Calculations on NiTiP (space group Pnma) with OFR2 yield a total magnetic moment per atom of 0.00 μB/atom.

With r2SCAN+rVV10, we obtain for Ca4RhSn (space group C2/c) (remark: the magnetic order is undecided) a total magnetic moment per atom of 0.05 μB/atom.

Calculations on VCu₃Te₂Se₂ (space group Cmm2) with r2SCAN+rVV10 yield a total magnetic moment per atom of 0.00 μB/atom.

Calculations on InSc₆Bi₁₇O₃₆ (space group P1) with r2SCANh yield a total magnetic moment per atom of 0.00 μB/atom.

Calculations on Ir₃NiSb₈ (space group P2/m) with r2SCAN meta-GGA yield a total magnetic moment per atom of 0.00 μB/atom.

Calculations on ReLiO₂F₄ (space group P4̄2₁m) with r2SCAN+rVV10 yield a total magnetic moment per atom of 0.00 μB/atom.

With r2SCAN+rVV10, we obtain for CuMgP (space group Pnma) a total magnetic moment per atom of 0.00 μB/atom.

Calculations on Ti₅CaBa₄O₁₅ (space group P4/mmm) with r2SCAN meta-GGA yield a total magnetic moment per atom of 0.00 μB/atom.